First-principles data

With HSE06 hybrid DFT, we obtain for the oxygen vacancy (V_O) close to the interface of indium-terminated InAs(001) with Al2O3 (1.1 Å into the amorphous Al2O3 from interface 2, the lower cation-terminated (001) face of InAs against Al2O3, at a site bonded to 2 Al + 1 In) (remark: one site in one model; this method missed its lab check) an isotropic 115In hyperfine parameter at the most spin-polarized atom in charge state +1 of 3396.5 MHz.
With HSE06 hybrid DFT, we obtain for a near-interface indium vacancy at the Al2O3/In0.5Ga0.5As(001) interface with cation termination (9.3 Å into the In0.5Ga0.5As from interface 2, the lower cation-terminated (001) face of In0.5Ga0.5As against Al2O3, at a site bonded to 4 As) (remark: one site in one model; the defect moves or rebonds away from this site; this method missed its lab check) an isotropic 115In hyperfine parameter at the most spin-polarized atom in charge state +2 of 2950.6 MHz.